the reaction CH3CH(CH3)OH* → CH3CH(CH3)O* + H* on Mo(110) precovered with 8.0 Cl per nm², 1.12 nm² cell / harmonic transition-state theory on r2SCAN+rVV10//rev-vdW-DF2 (remark: the same calculation in rev-vdW-DF2 missed its lab check on clean surfaces' barriers; any barrier to entering the layer is left out; may be too fast, as any rise to the separated fragments isn't counted) / common logarithm of the reaction probability per surface collision from the gas phase at 300 °C, layer blocking not included -4.9
reaction Ru(hfac)2(CO)2* → Ru(CF3C(O)CC(CF3)O)(hfac)(CO)2* + H* on Ru(0001) precovered with 5.0 H per nm², 1.59 nm² cell, hfac: hexafluoroacetylacetonate / harmonic transition-state theory on r2SCAN+rVV10//rev-vdW-DF2 (remark: the same calculation in rev-vdW-DF2 missed its lab check on clean surfaces' barriers; the search may have missed a lower arrangement of the layer; any barrier to entering the layer is left out; may be too fast, as any rise to the separated fragments isn't counted) / common logarithm of the reaction probability per surface collision from the gas phase at 300 °C, layer blocking not included 0.0
elementary step Rh(acac)3* → Rh(CH3C(O)CHC(CH2)O)(acac)2* + H* on Rh(211) with 5.6 NH nm⁻² preadsorbed, 1.78 nm² cell, acac: acetylacetonate / harmonic transition-state theory on optB88-vdW//rev-vdW-DF2 (remark: the same calculation in rev-vdW-DF2 missed its lab check on clean surfaces' barriers; any barrier to entering the layer is left out; may be too fast, as any rise to the separated fragments isn't counted) / common logarithm of the reaction probability per surface collision from the gas phase at 300 °C, layer blocking not included 0.0